- Pt3GeBi5, (10-10) film, about 11 Å thick (on the ordered crystal's own axes): HSE (remark: doubtful: this k-mesh is coarse for a metal) WF 4.30 eV
- RuCuZn2 (space group Fm-3m), (110) surface, 6.2 Å film: HSE WF 4.74 eV
- IrTa(110) surface (space group I41/amd), d_slab = 9.6 Å: GGA-PBEsol WF 3.94 eV
- AlPd4Sc5(110) surface (space group P4/mmm), d_slab = 4.6 Å: r²SCAN WF 3.48 eV
- Sn2Ti2ZrSe10, neutral selenium-site vacancy (next to 1 Sn and 2 Ti) in a sheet, 30-atom host supercell: GGA-PBEsol (remark: doubtful) WF 5.22 eV
- InNi2Zr2(110) surface (space group Cmmm), d_slab = 7.5 Å: HSE WF 3.59 eV
- Ag5Zr(110) surface (space group P4/mmm), d_slab = 4.1 Å: r2SCAN+SOC WF 3.99 eV
- AlHf2(100) surface (space group I4/mcm), d_slab = 16.9 Å: GGA-PBEsol WF 3.44 eV
- ZnZr2Y(110) surface (space group P4mm), d_slab = 9.3 Å: HSE WF 3.27 eV
- Ti2PdSi2 (space group P4/mbm), (100) surface, 6.2 Å film: optB88-vdW WF 3.91 eV
- HfTiSi (space group Pnma), (010) surface, 7.3 Å film: optB88-vdW WF 4.00 eV
- Sn2Ir2Ba(010) surface (space group Fddd), d_slab = 11.5 Å: HSE WF 3.67 eV